First-principles data

Crystal; Space group; Theory; Computed band gap [eV]
intermetallic Ta2Ir; I4/mcm, tetragonal; HSEsol; 0.00